Calculated properties

Formula	Case	Functional	Remark	Result
HfO2:(Y,Ta) in the polar Pca2₁ phase, on 6.25% and 6.25% of cation sites respectively	no applied stress, one quasirandom Hf28Y2Ta2O64 supercell, single-domain homogeneous reversal by way of the T phase (P4_2/nmc)	r2SCAN+rVV10	-	volume per cation site (at the transition state) 33.38 Å³; computed band gap (at the transition state) 4.39 eV
wurtzite GaN alloyed with B at 4.17% of the cation sites	(0001)-oriented film at 0% epitaxial strain, biaxial, one Ga46B2N48 special quasirandom structure, uniform switching through the hexagonal layered (h-BN-type) phase	r2SCAN+rVV10	-	volume per cation site (at the transition state) 22.11 Å³; c/a ratio (at the transition state) 1.633; computed band gap (at the transition state) 2.59 eV
calcium- and molybdenum-codoped HfO2, space group Pbcn (No. 60), cation-site fractions 6.25% Ca and 6.25% Mo	stress-free, Hf28Ca2Mo2O64 SQS supercell, one configuration	r2SCAN+rVV10	-	volume per cation site 36.48 Å³
layered hexagonal phase of Ga0.75Sc0.25N with a lanthanum cation fraction of 16.7%, constrained to stay flat	stress-free, Ga28Sc12La8N48 SQS supercell, one configuration	r2SCAN+rVV10	-	volume per cation site 26.41 Å³; c/a ratio 1.353
In-substituted wurtzite AlN (25% of all cation sites) with neighboring c-plane cation layers filled one by one	stress-free Al36In12N48 supercell, lowest-barrier unconstrained polarization reversal pathway found in 48 f.u.	r2SCAN+rVV10	-	volume per cation site (at the transition state) 23.64 Å³; c/a ratio (at the transition state) 1.659; computed band gap (at the transition state) 1.68 eV
wurtzite-structure GaN containing 8.33 at.% zinc and 8.33 at.% hafnium relative to total cations	(0001)-oriented film at 0% biaxial strain, single Ga40Zn4Hf4N48 special quasirandom structure	r2SCAN+rVV10	-	volume per cation site 23.30 Å³; c/a ratio 1.612; mean internal parameter u 0.3798; mean in-plane stress (positive if tensile) 0.0 GPa
wurtzite GaN with 6.25% Zn on the cation sublattice compensated by V_N on 2.08% of N sites	zero stress, single Ga45Zn3N47 SQS, lowest-energy unconstrained switching path found, 48 f.u. reversed	r2SCAN+rVV10	-	volume per cation site (at the transition state) 23.42 Å³; c/a ratio (at the transition state) 1.647; computed band gap (at the transition state) 1.13 eV
polar Pca2₁ phase of HfO2 with 6.25 cat.% Al and compensating vacancies on 1.56% of O sites	uniform switching through the tetragonal structure, (111) film, ε_biax = 0%, one quasirandom Hf30Al2O63 cell	r2SCAN+rVV10	the tetragonal structure is distorted	volume per cation site (at the transition state) 33.42 Å³; computed band gap (at the transition state) 4.29 eV